Relaxed structures from a DFT study of a neutral As atom on Ge's site in Cl-covered Ge(110)

They can include metastable forms and reference structures, such as a clean host or a free molecule. Learned potentials proposed many of the starting structures, and made any amorphous part.

A slab (AsCl12Ge107H12, net moment 1 μB), relaxed in r2SCAN+rVV10 with the first 24 atoms held:
132
Lattice="12.0007 0 0 0 11.3144 0 0 0 32.5" pbc="T T F"
H 0 0.889 6
H 4 0.889 6
H 8.001 0.889 6
H 2 3.354 6
H 6 3.354 6
H 10.001 3.354 6
H 0 6.546 6
H 4 6.546 6
H 8.001 6.546 6
H 2 9.011 6
H 6 9.011 6
H 10.001 9.011 6
Ge 0 0 7.257
Ge 4 0 7.257
Ge 8.001 0 7.257
Ge 2 4.243 7.257
Ge 6 4.243 7.257
Ge 10.001 4.243 7.257
Ge 0 5.657 7.257
Ge 4 5.657 7.257
Ge 8.001 5.657 7.257
Ge 2 9.9 7.257
Ge 6 9.9 7.257
Ge 10.001 9.9 7.257
Ge -0.001 1.414 9.24
Ge 4 1.415 9.24
Ge 8.001 1.414 9.24
Ge 1.999 2.825 9.234
Ge 6.001 2.825 9.234
Ge 10.001 2.827 9.235
Ge 0 7.072 9.241
Ge 4 7.074 9.234
Ge 8.001 7.072 9.241
Ge 2 8.485 9.235
Ge 6.001 8.485 9.235
Ge 10.001 8.484 9.236
Ge 4 0.001 11.238
Ge 8.002 0.001 11.238
Ge 11.999 0.001 11.238
Ge 2 4.241 11.225
Ge 6.001 4.241 11.225
Ge 10.001 4.243 11.227
Ge 0 5.656 11.237
Ge 4 5.655 11.223
Ge 8 5.656 11.237
Ge 1.999 9.902 11.225
Ge 6.001 9.902 11.225
Ge 10.001 9.899 11.228
Ge 4 1.415 13.243
Ge 8.002 1.414 13.241
Ge 11.999 1.414 13.241
Ge 1.998 2.829 13.222
Ge 6.002 2.829 13.222
Ge 10.001 2.831 13.223
Ge 0 7.069 13.241
Ge 4 7.071 13.217
Ge 8 7.069 13.241
Ge 2 8.485 13.217
Ge 6.001 8.484 13.217
Ge 10.001 8.482 13.222
Ge 1.998 4.245 15.215
Ge 6.003 4.245 15.215
Ge 10.001 4.242 15.22
Ge 4 5.657 15.214
Ge 1.997 9.9 15.21
Ge 6.004 9.9 15.21
Ge 10.001 9.895 15.217
Ge 4 11.311 15.246
Ge 8.004 11.312 15.246
Ge 11.997 11.312 15.246
Ge 8.003 5.662 15.252
Ge 11.998 5.662 15.252
Ge 1.994 2.817 17.197
Ge 6.007 2.817 17.197
Ge 10.001 2.822 17.207
Ge 4 7.081 17.205
Ge 1.996 8.487 17.2
Ge 6.004 8.487 17.2
Ge 10.001 8.501 17.223
Ge 4 1.411 17.256
Ge 8.002 1.405 17.259
Ge 11.999 1.405 17.259
Ge 8.006 7.073 17.268
Ge 11.995 7.073 17.268
Ge 1.999 4.242 19.171
Ge 6.002 4.242 19.171
Ge 10.001 4.228 19.198
Ge 4 5.635 19.181
Ge 2.002 9.902 19.187
Ge 5.998 9.902 19.187
Ge 10.001 9.934 19.208
Ge 0.016 0.018 19.298
Ge 7.984 0.018 19.298
Ge 8.005 5.647 19.279
Ge 11.996 5.647 19.279
Ge 4 11.313 19.274
Ge 2.027 8.426 21.119
Ge 5.974 8.426 21.119
Ge 10.001 8.471 21.146
Ge 10.001 2.789 21.162
Ge 2.042 2.86 21.17
Ge 5.958 2.86 21.17
Ge 4 6.996 21.213
Ge 0.038 1.45 21.329
Ge 4 1.422 21.296
Ge 7.962 1.45 21.329
Ge 8.002 7.085 21.288
Ge 11.999 7.085 21.288
Ge 10.001 4.24 23.084
Ge 2.081 4.322 23.118
Ge 5.92 4.321 23.118
Ge 2.025 9.847 23.067
Ge 5.976 9.847 23.067
Ge 10.001 9.913 23.077
Ge 4 11.216 23.244
Ge 0.013 5.587 23.26
Ge 7.988 5.587 23.26
Ge 0.03 11.207 23.261
Ge 7.971 11.206 23.261
As 4.001 5.799 23.571
Cl 10.001 2.949 24.8
Cl 1.983 2.955 24.765
Cl 6.018 2.955 24.765
Cl 2.112 8.529 24.77
Cl 5.888 8.529 24.77
Cl 10 8.65 24.811
Cl 4 0.425 25.332
Cl 0.044 0.398 25.355
Cl 7.957 0.398 25.355
Cl 8.023 6.102 25.351
Cl 11.978 6.102 25.351
Cl 4.001 5.695 25.833

A slab (AsCl12Ge107H12, net moment 0.7 μB), relaxed in r2SCAN+rVV10 with the first 24 atoms held:
132
Lattice="12.0007 0 0 0 11.3144 0 0 0 32.5" pbc="T T F"
H 0 0.889 6
H 4 0.889 6
H 8.001 0.889 6
H 2 3.354 6
H 6 3.354 6
H 10.001 3.354 6
H 0 6.546 6
H 4 6.546 6
H 8.001 6.546 6
H 2 9.011 6
H 6 9.011 6
H 10.001 9.011 6
Ge 0 0 7.257
Ge 4 0 7.257
Ge 8.001 0 7.257
Ge 2 4.243 7.257
Ge 6 4.243 7.257
Ge 10.001 4.243 7.257
Ge 0 5.657 7.257
Ge 4 5.657 7.257
Ge 8.001 5.657 7.257
Ge 2 9.9 7.257
Ge 6 9.9 7.257
Ge 10.001 9.9 7.257
Ge -0.001 1.416 9.236
Ge 4 1.416 9.237
Ge 8.001 1.416 9.236
Ge 2 2.828 9.24
Ge 6.001 2.828 9.24
Ge 10.001 2.829 9.241
Ge 0 7.073 9.237
Ge 4 7.073 9.236
Ge 8 7.073 9.237
Ge 2 8.486 9.241
Ge 6 8.486 9.241
Ge 10.001 8.485 9.241
Ge 0 0.001 11.229
Ge 4 0.001 11.231
Ge 8.001 0.001 11.229
Ge 2.001 4.241 11.238
Ge 6 4.241 11.238
Ge 10.001 4.242 11.24
Ge 0.001 5.657 11.229
Ge 4 5.658 11.229
Ge 8 5.657 11.229
Ge 2 9.9 11.239
Ge 6 9.9 11.239
Ge 10.001 9.899 11.239
Ge -0.001 1.412 13.228
Ge 4 1.414 13.23
Ge 8.001 1.412 13.228
Ge 1.999 2.829 13.244
Ge 6.001 2.829 13.244
Ge 10.001 2.829 13.246
Ge 0 7.07 13.226
Ge 4 7.074 13.225
Ge 8 7.071 13.226
Ge 1.999 8.489 13.244
Ge 6.002 8.489 13.245
Ge 10.001 8.486 13.244
Ge 4 0.002 15.23
Ge 8.002 0.001 15.226
Ge 11.999 0.001 15.227
Ge 0 5.657 15.221
Ge 4 5.655 15.219
Ge 8.001 5.657 15.221
Ge 2 4.242 15.254
Ge 6.001 4.242 15.254
Ge 10.001 4.239 15.258
Ge 1.999 9.901 15.255
Ge 6.001 9.901 15.255
Ge 10.001 9.895 15.256
Ge 0 1.413 17.221
Ge 4 1.419 17.222
Ge 8.001 1.413 17.221
Ge 4.001 7.087 17.203
Ge 8.005 7.068 17.215
Ge 11.997 7.068 17.215
Ge 1.999 2.834 17.27
Ge 6.002 2.833 17.269
Ge 10.001 2.831 17.279
Ge 1.992 8.488 17.27
Ge 6.009 8.488 17.27
Ge 10.001 8.49 17.276
Ge 4 0.003 19.211
Ge 8.003 -0.001 19.211
Ge 11.999 0 19.211
Ge 4.001 5.616 19.153
Ge 8.006 5.657 19.204
Ge 11.996 5.656 19.204
Ge 1.985 4.232 19.307
Ge 6.016 4.232 19.307
Ge 10.001 4.238 19.305
Ge 2.002 9.906 19.29
Ge 5.999 9.905 19.29
Ge 10.001 9.903 19.301
As 4 7.107 21.128
Ge 4 1.416 21.187
Ge 8.004 1.425 21.176
Ge 11.998 1.425 21.176
Ge 8.017 7.08 21.17
Ge 11.984 7.08 21.17
Ge 2.002 2.805 21.325
Ge 5.999 2.805 21.325
Ge 10.001 2.819 21.334
Ge 1.954 8.517 21.344
Ge 6.045 8.516 21.344
Ge 10.001 8.5 21.336
Ge -0.001 0.008 23.125
Ge 8.002 0.008 23.125
Ge 4.001 5.646 23.075
Ge 8.02 5.668 23.116
Ge 11.981 5.668 23.117
Ge 4 11.31 23.139
Ge 1.976 4.333 23.268
Ge 6.025 4.332 23.269
Ge 10.001 4.308 23.319
Ge 10.001 9.986 23.325
Ge 2 9.983 23.354
Ge 6.001 9.983 23.354
Cl 4.001 7.073 24.675
Cl 0.023 1.333 24.82
Cl 7.979 1.332 24.82
Cl 0.014 6.965 24.826
Cl 7.986 6.966 24.825
Cl 4.001 1.289 24.853
Cl 10 3.85 25.427
Cl 2.072 3.889 25.377
Cl 5.931 3.888 25.378
Cl 10.001 9.495 25.425
Cl 1.98 9.513 25.458
Cl 6.021 9.513 25.459

A slab (AsCl12Ge107H12, net moment 1 μB), relaxed in r2SCAN+rVV10 with the first 24 atoms held:
132
Lattice="12.0007 0 0 0 11.3144 0 0 0 32.5" pbc="T T F"
H 0 0.889 6
H 4 0.889 6
H 8.001 0.889 6
H 2 3.354 6
H 6 3.354 6
H 10.001 3.354 6
H 0 6.546 6
H 4 6.546 6
H 8.001 6.546 6
H 2 9.011 6
H 6 9.011 6
H 10.001 9.011 6
Ge 0 0 7.257
Ge 4 0 7.257
Ge 8.001 0 7.257
Ge 2 4.243 7.257
Ge 6 4.243 7.257
Ge 10.001 4.243 7.257
Ge 0 5.657 7.257
Ge 4 5.657 7.257
Ge 8.001 5.657 7.257
Ge 2 9.9 7.257
Ge 6 9.9 7.257
Ge 10.001 9.9 7.257
Ge 4 1.415 9.242
Ge 8.002 1.414 9.241
Ge 11.999 1.414 9.241
Ge 1.998 2.825 9.235
Ge 6.002 2.825 9.235
Ge 10.001 2.828 9.237
Ge 0 7.071 9.242
Ge 4 7.076 9.228
Ge 8.001 7.071 9.242
Ge 1.999 8.485 9.236
Ge 6.001 8.485 9.236
Ge 10.001 8.484 9.236
Ge 4 0.001 11.24
Ge 8.003 0.001 11.239
Ge 11.998 0.001 11.239
Ge 1.999 4.241 11.226
Ge 6.001 4.241 11.226
Ge 10.001 4.242 11.23
Ge 0 5.658 11.241
Ge 4 5.655 11.212
Ge 8.001 5.658 11.241
Ge 1.998 9.902 11.228
Ge 6.003 9.902 11.228
Ge 10.001 9.897 11.229
Ge 4 1.413 13.246
Ge 8.003 1.41 13.246
Ge 11.998 1.41 13.246
Ge 1.996 2.824 13.222
Ge 6.005 2.824 13.222
Ge 10.001 2.83 13.228
Ge 4 7.076 13.198
Ge 8.002 7.071 13.246
Ge 11.999 7.071 13.246
Ge 1.998 8.487 13.222
Ge 6.002 8.487 13.222
Ge 10.001 8.49 13.23
Ge 1.994 4.243 15.212
Ge 6.007 4.243 15.212
Ge 10.001 4.238 15.228
Ge 4 5.642 15.175
Ge 2.001 9.897 15.222
Ge 6 9.897 15.223
Ge 10.001 9.905 15.227
Ge 0.003 0.004 15.261
Ge 7.998 0.004 15.261
Ge 8.005 5.662 15.258
Ge 11.996 5.662 15.257
Ge 4 11.312 15.254
Ge 2.009 2.828 17.206
Ge 5.991 2.828 17.206
Ge 10.001 2.824 17.222
Ge 4 7.064 17.155
Ge 1.999 8.483 17.217
Ge 6.001 8.483 17.217
Ge 10.001 8.504 17.227
Ge 0.005 1.412 17.283
Ge 4 1.403 17.271
Ge 7.995 1.412 17.283
Ge 8.006 7.075 17.271
Ge 11.995 7.075 17.271
Ge 1.997 4.237 19.201
Ge 6.004 4.237 19.201
Ge 10.001 4.234 19.21
Ge 2.015 9.888 19.216
Ge 5.986 9.888 19.216
Ge 10.001 9.929 19.213
Ge 0.022 0.006 19.313
Ge 4 0.004 19.3
Ge 7.978 0.005 19.313
Ge -0.001 5.674 19.298
As 4 5.702 19.255
Ge 8.002 5.674 19.298
Ge 10.001 2.79 21.168
Ge 2.042 2.878 21.225
Ge 5.959 2.878 21.225
Ge 2.033 8.429 21.161
Ge 5.967 8.428 21.161
Ge 10.001 8.471 21.152
Ge 4 1.437 21.317
Ge 0.039 1.453 21.331
Ge 7.961 1.453 21.331
Ge 0.001 7.09 21.321
Ge 8 7.09 21.321
Ge 4 6.992 21.471
Ge 10.001 4.236 23.092
Ge 2.014 9.873 23.092
Ge 5.987 9.873 23.091
Ge 10.001 9.918 23.077
Ge 2.071 4.321 23.183
Ge 5.929 4.321 23.183
Ge 0.005 5.566 23.272
Ge 7.995 5.566 23.272
Ge 0.018 11.224 23.281
Ge 4 11.229 23.263
Ge 7.983 11.224 23.281
Ge 4 5.731 23.657
Cl 1.894 2.921 24.806
Cl 6.106 2.921 24.806
Cl 10.001 2.932 24.798
Cl 2.088 8.564 24.799
Cl 5.912 8.564 24.799
Cl 10.001 8.642 24.799
Cl 4 0.452 25.345
Cl -0.001 0.371 25.385
Cl 8.001 0.371 25.385
Cl 8.035 6.108 25.358
Cl 11.967 6.109 25.358
Cl 4 5.909 25.832

A slab (AsCl12Ge107H12, net moment 1 μB), relaxed in r2SCAN+rVV10 with the first 24 atoms held:
132
Lattice="12.0007 0 0 0 11.3144 0 0 0 32.5" pbc="T T F"
H 0 0.889 6
H 4 0.889 6
H 8.001 0.889 6
H 2 3.354 6
H 6 3.354 6
H 10.001 3.354 6
H 0 6.546 6
H 4 6.546 6
H 8.001 6.546 6
H 2 9.011 6
H 6 9.011 6
H 10.001 9.011 6
Ge 0 0 7.257
Ge 4 0 7.257
Ge 8.001 0 7.257
Ge 2 4.243 7.257
Ge 6 4.243 7.257
Ge 10.001 4.243 7.257
Ge 0 5.657 7.257
Ge 4 5.657 7.257
Ge 8.001 5.657 7.257
Ge 2 9.9 7.257
Ge 6 9.9 7.257
Ge 10.001 9.9 7.257
Ge -0.001 1.413 9.242
Ge 4 1.415 9.242
Ge 8.001 1.413 9.242
Ge 1.999 2.826 9.237
Ge 6.002 2.826 9.237
Ge 10.001 2.827 9.237
Ge 0 7.072 9.241
Ge 4 7.075 9.232
Ge 8 7.072 9.241
Ge 2 8.485 9.235
Ge 6.001 8.485 9.235
Ge 10.001 8.483 9.235
Ge 4 0.001 11.242
Ge 8.004 0.001 11.241
Ge 11.997 0.001 11.241
Ge 2 4.242 11.231
Ge 6.001 4.242 11.231
Ge 10.001 4.242 11.23
Ge 0 5.658 11.239
Ge 4 5.655 11.224
Ge 8.001 5.658 11.239
Ge 1.998 9.902 11.227
Ge 6.002 9.902 11.227
Ge 10.001 9.896 11.229
Ge 4 1.417 13.246
Ge 8.003 1.411 13.248
Ge 11.999 1.411 13.248
Ge 1.999 2.83 13.228
Ge 6.001 2.83 13.228
Ge 10.001 2.83 13.228
Ge 4 7.078 13.217
Ge 8.004 7.066 13.247
Ge 11.997 7.066 13.247
Ge 1.995 8.483 13.22
Ge 6.006 8.483 13.22
Ge 10.001 8.488 13.231
Ge 1.993 4.236 15.231
Ge 6.008 4.236 15.231
Ge 10.001 4.233 15.23
Ge 4 5.64 15.197
Ge 2.005 9.903 15.21
Ge 5.996 9.903 15.211
Ge 10.001 9.895 15.233
Ge 4 0.008 15.257
Ge 8.002 0.001 15.264
Ge 11.999 0.001 15.264
Ge 8.003 5.655 15.257
Ge 11.998 5.655 15.257
Ge 2.004 2.825 17.228
Ge 5.996 2.825 17.229
Ge 10.001 2.82 17.224
Ge 1.968 8.516 17.217
Ge 6.033 8.516 17.217
Ge 10.001 8.484 17.228
Ge 0.002 1.406 17.283
Ge 4 1.406 17.279
Ge 7.998 1.406 17.283
Ge 8.003 7.05 17.281
Ge 11.998 7.05 17.281
As 4 7.058 17.282
Ge 1.994 4.233 19.221
Ge 6.006 4.233 19.221
Ge 10 4.231 19.213
Ge 2.008 9.897 19.223
Ge 5.992 9.897 19.223
Ge 10.001 9.9 19.214
Ge 4 0.001 19.304
Ge 8.002 5.645 19.309
Ge 11.999 5.645 19.309
Ge 0.003 11.308 19.307
Ge 7.997 11.308 19.307
Ge 4 5.624 19.393
Ge 2.002 2.812 21.188
Ge 5.998 2.812 21.188
Ge 10.001 2.795 21.173
Ge 1.998 8.449 21.173
Ge 6.002 8.449 21.173
Ge 10.001 8.461 21.172
Ge 0.004 1.416 21.336
Ge 4 1.427 21.324
Ge 7.996 1.416 21.336
Ge 8.005 7.071 21.326
Ge 11.996 7.071 21.326
Ge 4 7.074 21.386
Ge 10.001 4.232 23.106
Ge 2.013 4.25 23.126
Ge 5.987 4.25 23.126
Ge 1.998 9.893 23.102
Ge 6.002 9.893 23.102
Ge 10.001 9.887 23.115
Ge 0 5.565 23.291
Ge 8.001 5.565 23.291
Ge 4 11.224 23.276
Ge 8.004 11.223 23.302
Ge 11.998 11.223 23.302
Ge 4 5.597 23.383
Cl 1.972 2.944 24.829
Cl 6.029 2.944 24.829
Cl 10.001 2.94 24.82
Cl 2.037 8.581 24.802
Cl 5.965 8.581 24.802
Cl 10.001 8.607 24.836
Cl 0.001 0.397 25.4
Cl 4 0.419 25.368
Cl 8 0.397 25.4
Cl 8.006 6.074 25.384
Cl 11.996 6.074 25.384
Cl 4 6.028 25.499

A slab (AsCl12Ge107H12, net moment 1 μB), relaxed in r2SCAN+rVV10 with the first 24 atoms held:
132
Lattice="12.0007 0 0 0 11.3144 0 0 0 32.5" pbc="T T F"
H 0 0.889 6
H 4 0.889 6
H 8.001 0.889 6
H 2 3.354 6
H 6 3.354 6
H 10.001 3.354 6
H 0 6.546 6
H 4 6.546 6
H 8.001 6.546 6
H 2 9.011 6
H 6 9.011 6
H 10.001 9.011 6
Ge 0 0 7.257
Ge 4 0 7.257
Ge 8.001 0 7.257
Ge 2 4.243 7.257
Ge 6 4.243 7.257
Ge 10.001 4.243 7.257
Ge 0 5.657 7.257
Ge 4 5.657 7.257
Ge 8.001 5.657 7.257
Ge 2 9.9 7.257
Ge 6 9.9 7.257
Ge 10.001 9.9 7.257
Ge 4 1.417 9.241
Ge 8.003 1.413 9.242
Ge 11.998 1.413 9.242
Ge 1.999 2.827 9.236
Ge 6.001 2.827 9.236
Ge 10.001 2.829 9.236
Ge 4 7.081 9.231
Ge 8.004 7.068 9.243
Ge 11.997 7.068 9.243
Ge 1.994 8.482 9.236
Ge 6.006 8.482 9.236
Ge 10.001 8.487 9.24
Ge 4 0.008 11.244
Ge 8.004 0.003 11.246
Ge 11.997 0.003 11.246
Ge 1.989 4.231 11.238
Ge 6.012 4.231 11.238
Ge 10.001 4.233 11.236
Ge 4 5.627 11.195
Ge 8.004 5.655 11.242
Ge 11.998 5.655 11.243
Ge 2.002 9.906 11.222
Ge 5.998 9.906 11.222
Ge 10.001 9.895 11.238
Ge 2 2.823 13.239
Ge 6 2.822 13.239
Ge 10.001 2.825 13.238
Ge 1.958 8.525 13.234
Ge 6.043 8.525 13.234
Ge 10.001 8.486 13.238
Ge 4 1.408 13.257
Ge 8.002 1.405 13.258
Ge 11.999 1.406 13.258
As 4 7.067 13.253
Ge 8.005 7.053 13.257
Ge 11.996 7.053 13.257
Ge 1.99 4.229 15.241
Ge 6.011 4.228 15.241
Ge 10.001 4.234 15.238
Ge 10.001 9.893 15.237
Ge 4 0.005 15.272
Ge 4 5.623 15.33
Ge 8.002 5.654 15.275
Ge 11.999 5.654 15.275
Ge 2.005 9.899 15.251
Ge 5.996 9.899 15.251
Ge 8.002 11.312 15.27
Ge 11.999 11.312 15.27
Ge 1.998 2.823 17.238
Ge 6.003 2.823 17.238
Ge 10.001 2.825 17.233
Ge 1.996 8.476 17.237
Ge 6.004 8.476 17.237
Ge 10.001 8.484 17.233
Ge 4 1.412 17.289
Ge 8.003 1.405 17.292
Ge 11.998 1.404 17.292
Ge 4 7.07 17.309
Ge 8.004 7.063 17.29
Ge 11.997 7.063 17.29
Ge 2.001 4.243 19.218
Ge 6 4.243 19.218
Ge 10.001 4.241 19.217
Ge 1.999 9.898 19.219
Ge 6.001 9.898 19.219
Ge 10.001 9.893 19.225
Ge 0 5.65 19.309
Ge 8 5.65 19.309
Ge 4 5.65 19.325
Ge 4 11.307 19.304
Ge 8.003 11.305 19.312
Ge 11.998 11.305 19.312
Ge 2.001 2.807 21.176
Ge 6 2.807 21.176
Ge 10.001 2.798 21.171
Ge 2.001 8.461 21.177
Ge 5.999 8.461 21.177
Ge 10.001 8.457 21.181
Ge 0.002 1.419 21.328
Ge 4 1.422 21.319
Ge 7.998 1.419 21.328
Ge 0.002 7.077 21.325
Ge 4 7.078 21.347
Ge 7.999 7.077 21.325
Ge 2.007 4.243 23.114
Ge 5.994 4.243 23.114
Ge 10.001 4.238 23.103
Ge 2 9.901 23.108
Ge 6.001 9.901 23.108
Ge 10.001 9.899 23.114
Ge 0.002 5.568 23.283
Ge 4 5.584 23.32
Ge 7.999 5.568 23.283
Ge 0 11.232 23.296
Ge 4 11.231 23.283
Ge 8.001 11.232 23.296
Cl 1.99 2.959 24.832
Cl 6.012 2.96 24.832
Cl 10.001 2.96 24.826
Cl 2.016 8.615 24.826
Cl 5.985 8.615 24.826
Cl 10.001 8.63 24.843
Cl -0.001 0.42 25.39
Cl 4.001 0.429 25.374
Cl 8.003 0.42 25.39
Cl 4.001 6.064 25.421
Cl 8.004 6.085 25.372
Cl 11.998 6.085 25.373

A slab (AsCl11Ge107H12), relaxed in r2SCAN+rVV10 with the first 24 atoms held:
131
Lattice="12.0007 0 0 0 11.3144 0 0 0 32.5" pbc="T T F"
H 0 0.889 6
H 4 0.889 6
H 8.001 0.889 6
H 2 3.354 6
H 6 3.354 6
H 10.001 3.354 6
H 0 6.546 6
H 4 6.546 6
H 8.001 6.546 6
H 2 9.011 6
H 6 9.011 6
H 10.001 9.011 6
Ge 0 0 7.257
Ge 4 0 7.257
Ge 8.001 0 7.257
Ge 2 4.243 7.257
Ge 6 4.243 7.257
Ge 10.001 4.243 7.257
Ge 0 5.657 7.257
Ge 4 5.657 7.257
Ge 8.001 5.657 7.257
Ge 2 9.9 7.257
Ge 6 9.9 7.257
Ge 10.001 9.9 7.257
Ge -0.001 1.415 9.239
Ge 4 1.416 9.239
Ge 8.001 1.415 9.239
Ge 1.999 2.826 9.235
Ge 6.001 2.826 9.235
Ge 10.001 2.827 9.235
Ge 0 7.073 9.239
Ge 4 7.073 9.236
Ge 8.001 7.072 9.239
Ge 2 8.485 9.235
Ge 6 8.484 9.235
Ge 10.001 8.485 9.237
Ge -0.001 0.001 11.235
Ge 4 0.002 11.236
Ge 8.001 0.001 11.235
Ge 1.999 4.242 11.226
Ge 6.001 4.242 11.226
Ge 10.001 4.243 11.226
Ge 0 5.657 11.235
Ge 4 5.655 11.227
Ge 8 5.657 11.235
Ge 2 9.902 11.225
Ge 6.001 9.902 11.225
Ge 10.001 9.9 11.231
Ge 4 1.417 13.238
Ge 8.002 1.414 13.237
Ge 11.999 1.414 13.237
Ge 1.998 2.83 13.225
Ge 6.003 2.83 13.225
Ge 10.001 2.83 13.221
Ge 0 7.07 13.237
Ge 4 7.07 13.222
Ge 8.001 7.07 13.237
Ge 2 8.485 13.218
Ge 6 8.485 13.218
Ge 10.001 8.484 13.228
Ge 4 0.001 15.241
Ge 1.997 4.246 15.219
Ge 6.004 4.246 15.219
Ge 10.001 4.242 15.217
Ge 4 5.657 15.221
Ge 8.004 5.662 15.245
Ge 11.997 5.662 15.245
Ge 1.999 9.901 15.211
Ge 6.002 9.901 15.211
Ge 10.001 9.896 15.226
Ge 8.003 11.311 15.239
Ge 11.998 11.311 15.239
Ge -0.001 1.408 17.247
Ge 4 1.417 17.248
Ge 8.001 1.408 17.247
Ge 1.992 2.822 17.207
Ge 6.008 2.822 17.206
Ge 10 2.822 17.205
Ge 4 7.076 17.215
Ge 1.997 8.485 17.2
Ge 6.003 8.485 17.2
Ge 10.001 8.503 17.238
Ge 8.006 7.074 17.256
Ge 11.995 7.074 17.256
Ge 1.993 4.239 19.191
Ge 6.007 4.238 19.191
Ge 10.001 4.23 19.195
Ge 4 5.626 19.184
Ge 2.004 9.9 19.187
Ge 5.997 9.901 19.187
Ge 10.001 9.938 19.23
Ge 0.019 0.017 19.276
Ge 4 0 19.257
Ge 7.982 0.017 19.276
Ge 8.008 5.652 19.264
Ge 11.993 5.652 19.264
Ge 2.018 8.427 21.122
Ge 5.982 8.428 21.122
Ge 10 2.782 21.156
Ge 2.038 2.86 21.2
Ge 5.963 2.86 21.2
Ge 4 7.005 21.184
Ge 10.001 8.501 21.198
Ge 0.04 1.449 21.292
Ge 4 1.426 21.268
Ge 7.96 1.449 21.293
Ge 8.014 7.095 21.264
Ge 11.987 7.094 21.265
Ge 10 4.243 23.067
Ge 2.139 4.403 23.086
Ge 5.862 4.404 23.085
Ge 2.026 9.851 23.069
Ge 5.974 9.851 23.069
Ge 10.001 9.956 23.147
Ge 0.017 5.588 23.212
Ge 7.984 5.589 23.211
Ge 0.047 11.236 23.228
Ge 4 11.225 23.205
Ge 7.954 11.235 23.229
As 4 5.959 23.394
Cl 9.997 3.033 24.839
Cl 2.105 8.623 24.839
Cl 5.892 8.623 24.839
Cl 2.179 3.282 24.918
Cl 5.826 3.28 24.916
Cl 10.003 8.862 24.989
Cl 4 0.531 25.262
Cl 0.18 0.593 25.265
Cl 7.821 0.589 25.267
Cl 8.067 6.203 25.271
Cl 11.934 6.201 25.273
